Compound; Symmetry; System; measured; Method; Cohesive energy (Ec) [eV/atom]
TaCaO2N; Pmc21; -; -; DFT (r2SCAN); 6.77
Co3Nb; P63mc; -; -; DFT (r2SCAN); 5.19
orthopyroxene MnGeO3; -; -; -; DFT (r2SCAN); 4.98
B2 AlPd; Pm-3m; -; -; r²SCAN+rVV10; 4.98
YAuGe; P63mc; -; -; DFT (r2SCAN); 4.72
CoF2; P42/mnm; -; cohesive energy 4.37 eV per atom (heats of formation); DFT (r2SCAN); 4.41
chalcopyrite ZnSiP2; I-42d; -; -; r²SCAN+rVV10; 3.79
sulvanite NbCu3S4; -; -; -; r²SCAN+rVV10; 4.62
CuAs2O4; P42/mbc; -; -; r²SCAN+rVV10; 4.25
orthorhombic EuF3; -; -; -; DFT (r2SCAN); 5.20
phenakite-type BeLi2F4; -; structure from r2SCAN relaxation; -; diffusion Monte Carlo; 4.82
RuO2; Pa-3; -; RuO2 (P42/mnm): cohesive energy 5.02 eV per atom (heats of formation); DFT (r2SCAN); 5.11